At the DFT (r2SCAN) level, the (100) surface plane of spinel Y2CdSe4 shows a surface energy of 0.6 J m-2. According to DFT (r2SCAN), orthorhombic molybdenum digermanide has an elongation of the crystal's equilibrium form of 1.06, a flatness of the Wulff polyhedron of 1.07, a dominant facet family's share of the equilibrium crystal shape (ECS) area of 26 %, a weighted surface energy γ̄ (Wulff shape) of 1.807 J m-2, an E_form (5 nm NP) of 0.078 eV/atom and a sphericity of the Wulff shape of 0.96. According to hybrid DFT (HSE06), lithium niobate-type magnesium titanate has a magnetic moment of 0.0 Bohr magnetons per atom. At the HSEsol level, Cs7RaHg4Ge4Te16 (F222) shows a ΔEf of -0.7 eV/atom. According to DFT (r2SCAN), ordered Hf0.2Zr0.8C (I4/mmm, tetragonal) has a shear modulus of 176 GPa and a tensile modulus of 422 GPa. At the DFT (r2SCAN) level, the (-112) surface plane of TiTaSbO6 (P-1, triclinic) shows a surface energy of 0.8 J m-2. At the RPBE level, the (103) surface of ZrCo2Si2 (I4/mmm) (slab: large) shows a ΔE_N (RPBE) of -0.84 eV. According to DFT (r2SCAN), RbGdPdO3 (C2/m) (remark: the magnetic order is undecided) has a magnetic moment of 1.2 Bohr magnetons per atom. At the DFT (r2SCAN) level, Zr3Cu4Si2 (P-62m, hexagonal) shows a minimum site-exchange energy of two unlike atoms of 0.93 eV. At the r2SCANh level, Ca8BiIn15O32 (R-3m, rhombohedral) (without spin polarization) shows a calculated electronic band gap of 2.5 eV. At the DFT (r2SCAN) level, the (001) surface plane of Hf3CuN (Cmcm, orthorhombic) shows a surface energy of 2.3 J m-2. According to hybrid DFT (HSE06), LiLa2MoO6 (P21/c) has a magnetic moment of 0.1 Bohr magnetons per atom. According to DFT (r2SCAN), LiCeO2 (P2_1/c, monoclinic) has a ρ_calc of 5.88 g cm⁻³, a ΔE vs. competing phases of 12 meV per atom and a cohesion energy of 5.82 eV/atom. At the DFT (r2SCAN) level, the (011) surface plane of SrFe2(P2O7)2 (P-1, triclinic) (remark: may be polar) shows a surface energy of 0.9 J m-2. According to r2SCAN+rVV10, Y5SiTe5 (C2/m, monoclinic) has a mean atomic volume of 31 Å^3/atom. According to r2SCAN+rVV10, the (100) surface plane of pyrite-type CdS2 has a surface energy of 0.5 J m-2. At the r2SCAN+DMFT at 600 K with no U on the anions level, inverse trirutile Cr2WO6 (P4_2/mnm, tetragonal) (double counting: following, kelvin: 600, wavelength: 633) shows a PM-phase bandgap Eg in the DMFT calculation of optical spectra of 1.2 eV. At the r2SCAN+rVV10 level, Ba3In2P4 (C2/c, monoclinic) shows a shear modulus of 24 GPa and a tensile modulus of 61 GPa. At the hybrid DFT (HSE06) level, YRhO3 (Pnma, orthorhombic) shows a calculated Eg^dir of 2.68 eV, a ρ_calc of 7.06 g cm⁻³ and a ΔE vs. competing phases of -53 meV per atom. At the DFT (r2SCAN) level, the (01-1) surface of TbCuW2O8 (P-1) shows a surface energy of 0.6 J m-2. According to HSEsol, Ca7Ag16MgTe16 (P-3m1, trigonal) has a mean atomic volume of 26 Å^3/atom. At the HSE06, as a correction to r2SCAN+rVV10 level, the (001) surface plane of K2MnF8 (Pnma, orthorhombic) (remark: the crystal distorts in a learned potential) shows an ionization energy (HSE06) of 9.75 eV and an EA (HSE06, most stable surface) of 7.70 eV. According to hybrid DFT (HSE06), ferroelectric strontium bismuth tantalate has a calculated Eg^dir of 3.75 eV and a calculated energy gap including spin-orbit interaction of 3.74 eV. In the lab, it shows a band gap of 3.94 eV (photoconductivity). According to hybrid DFT (HSE06), Ca2AsI (R-3m, rhombohedral) has a calculated Eg^dir of 2.56 eV. At the DFT-PBEsol level, Sm8Pd7TlSb16 (I-4m2, tetragonal) shows a K0 of 78 GPa. According to r2SCAN+rVV10, magnesium indium telluride (I-4, tetragonal) (elements: metals) has a minimum site-exchange energy of two unlike atoms of 0.19 eV. According to RPBE, the (10-11) surface plane of La2Fe2Co15 (R-3m, rhombohedral) has a ΔE_O (RPBE) of -1.113 eV. At the DFT (r2SCAN) level, DyPd2Si2 (I4/mmm, tetragonal) shows a ΔEf of -1.0 eV/atom. According to HSE06 with spin-orbit coupling where it matters, at 300 K, HfSnO4 (P2/c, monoclinic) (carriers: electrons) has an electron density-of-states effective mass (HSE06) of 0.48 mₑ. According to DFT (r2SCAN), a neutral Zn monovacancy (V_{Zn}) in Sr5Pt2Zn5 (Cmcm, orthorhombic) (Zn-rich) has a ΔEf of 0.8 eV. At the HSE06+D3 level, Zn3BeO4 (I-42m, tetragonal) shows a mean atomic volume of 10 Å^3/atom. According to G₀W₀@r2SCAN, with the vacuum from r2SCAN, the (100) surface plane of CaO3 (Aea2, orthorhombic) has an ionization energy (G0W0) of 6.82 eV and an electron affinity χ at the G_0W_0 level of 0.78 eV.